Computed values

ordered Si₀.₅Ge₀.₅ (Cm, no. 8), +0.8% uniaxial deformation along [010] | GGA-PBE | atomic volume 22.2 A^3/atom